{"compound": "BaHfO8P2", "space_group": "C2/m", "method": "GW (G0W0 from r2SCAN)", "calculated energy gap [eV]": 8.22}
{"compound": "CsTl2Sn2Cl7", "space_group": "Imm2", "method": "HSE", "calculated energy gap [eV]": 2.79}